Simulation summary

At the LDA on r2SCAN+rVV10 geometries level, an unsupported (001) nanosheet comprising 6 cationic layers of orthorhombic Pca21-HfO2 (polar axis c, with 1 × (O replaced by 2 Cl) on each face per 26 Å² cell, faces named by its polarization as cut) (remark: not checked against measurements) shows an energy of the crystal that it was cut from relative to the bulk monoclinic (P21/c) phase of 48.6 meV per cation.

At the PBEsol on r2SCAN+rVV10 geometries level, a free-standing (101) film of 8 cation layers cut from polar orthorhombic (Pca21) Hf0.5Zr0.5O2 (polar axis c, Hf and Zr in alternate planes, 1×2 cell, with 1 × (F⁻ added on the positive face and O replaced by F on the negative face) per 74 Å² cell) (remark: not checked against measurements) shows an energy of the crystal that it was cut from relative to the bulk monoclinic (P21/c) phase of 55.2 meV per cation and a vacuum level at the polarization's positive face minus that at its negative face of -0.52 eV.

According to one-shot HSE06 on r2SCAN+rVV10 orbitals and geometries, a substrate-free ZrO2 film 6 cation layers thick, cut parallel to the (100) plane of the non-polar Pbcn crystal (indexed on a 5.0 × 5.6 × 5.2 Å cell, with 2 H2O taken up on each face per 29 Å² cell) (remark: not checked against measurements) has an energy of the crystal that it was cut from relative to the bulk monoclinic (P21/c) phase of 108.6 meV per cation.